{"compound": "Ru₂InGa₄Al", "space_group": "Pnnm", "method": "HSE06", "computed min. direct gap [eV]": 0.81}
{"compound": "RhVO4", "space_group": "Cmcm", "method": "r²SCAN+U", "total magnetic moment per atom [μ_B/atom]": 0.00}
{"compound": "ZnBe₄Se₅", "space_group": "I-4m2", "method": "r²SCAN", "ΔEf [eV atom⁻¹]": -0.90}
{"compound": "CsInAs4", "space_group": "C2", "method": "r²SCAN+rVV10", "rigidity modulus [GPa]": 14, "elastic modulus (E) [GPa]": 34}
{"compound": "YCu₃Te₃", "space_group": "R-3", "method": "r²SCAN", "total magnetic moment per atom [μ_B/atom]": 0.00}
{"compound": "Ge2Bi2Po3Te2", "space_group": "P-3m1", "method": "r²SCAN+D4", "bulk elastic modulus [GPa]": 32}
{"compound": "Li₃BC₂", "space_group": "C2/m", "method": "r²SCAN, from the optical spectrum", "ωp,intra [eV]": 4.88}
{"compound": "LuBiO3", "space_group": "R-3", "system": "(0001) surface", "method": "r²SCAN", "γ_surf [J/m^2]": 0.20}
{"compound": "HfTa₈Pt₈AuAl₉", "space_group": "P31m", "method": "r²SCAN", "atomic volume [Å³ per atom]": 18.5}
{"compound": "Nb₁₇V₆Tc₈O₁₆", "space_group": "I4/mmm", "method": "r²SCAN", "total magnetic moment per atom [μ_B/atom]": 0.00}
{"compound": "LuCuCdZnTe₄", "space_group": "R3m", "system": "(0001) facet", "method": "r²SCAN+rVV10", "remark": "may be polar", "γ_surf [J/m^2]": 0.51}
{"compound": "Mg₃VO₄", "space_group": "P2/c", "system": "temperature: 300, grain: 20", "method": "HSE06", "remark": "without scattering by spins", "phonon thermal conductivity in the direction of highest conductivity at 300 K from HSE06 Boltzmann transport calculations [W/mK]": 25.57, "orientation-averaged phonon thermal conductivity at 300 K excluding phonon-isotope scattering (BTE with the HSE06 hybrid functional) [W/mK]": 23.75, "a-axis lattice thermal conductivity at 300 K (BTE, HSE06) [W/mK]": 24.65, "HSE06-BTE κl ∥ b at 300 K [W/mK]": 19.69, "lattice thermal conductivity along the c axis at 300 K (BTE, HSE06) [W/mK]": 25.00}
{"compound": "orthorhombic beryllium silicon nitride", "method": "r²SCAN", "ΔEf [eV atom⁻¹]": -1.40}
{"compound": "ZnBeSe₂", "space_group": "P-4m2", "method": "r²SCAN+rVV10", "bulk elastic modulus [GPa]": 74}
{"compound": "Cs₂YBiTe", "space_group": "Pbcm", "method": "HSE06", "computed energy band gap [eV]": 1.54}
{"compound": "Al₂Ti₂GeO₉", "space_group": "R-3c", "method": "r²SCAN", "r2SCAN electronic dielectric constant": 4.60}
{"compound": "Mg₂BN₂Cl", "space_group": "P-6m2", "system": "temperature: 300", "method": "Boltzmann equation in PET-MAD, on a structure that the potential relaxed and DFT didn't", "off-diagonal fraction κOD/κL at 300 K (phonon Boltzmann transport, MLFF) [%]": 1.86, "four-phonon scattering fraction for heat-carrying phonons at 300 K (BTE, MLIP) [%]": 20.1, "MFP below which phonons contribute 50% of κ_lat at 300 K (ML potential, BTE) [nm]": 12.9, "MLIP lattice thermal conductivity in the a direction at 300 K from the phonon BTE [W/mK]": 13.21, "MLIP-based phonon thermal conductivity in the b direction at 300 K from Boltzmann transport theory [W/mK]": 13.21, "κL,c(300 K) from MLIP + phonon BTE [W/mK]": 7.04}
{"compound": "PdGeS", "space_group": "P2₁3", "system": "temperature: 600, bands: hse06, carriers: holes, doping: 19", "method": "strained cells' stresses (r²SCAN+rVV10)", "longitudinal (P-wave) modulus fed into AMSET [GPa]": 213}
{"compound": "Cs₂CdSn", "space_group": "P4₂/m", "method": "r²SCAN+rVV10", "rigidity modulus [GPa]": 4, "elastic modulus (E) [GPa]": 12}
{"compound": "Pd₂BeB", "space_group": "Amm2", "method": "isotropic Eliashberg theory in r²SCAN", "r2SCAN superconducting transition temperature from isotropic Eliashberg theory [K]": 1.0}
{"compound": "MAX-phase V₂GeC", "method": "r²SCAN", "ΔEf [eV atom⁻¹]": -0.54}
{"compound": "Cs(OF₂)(PF₆)", "space_group": "P2₁/c", "system": "element: O", "method": "BSE on r²SCAN", "BSE core-exciton binding energy of the first O K-edge peak [eV]": 9.1, "linear dichroism at the O 1s absorption edge [Mb]": 23.00}
{"compound": "(OF₂)(SF₆)", "space_group": "Cc", "method": "HSE06", "computed min. direct gap [eV]": 6.37}
{"compound": "BaPbSi₂O₆", "space_group": "Cmcm", "method": "r²SCAN", "calculated density [g cm⁻³]": 5.26, "energy relative to the most stable decomposition products [meV per atom]": -18, "cohesive energy Ec [eV atom⁻¹]": 5.95}